DFT results

Task: estimate the HSE result for the (110) face of BeCu (Pm-3m) (3.8 Å film).
Answer: calculated bandgap 0.00 eV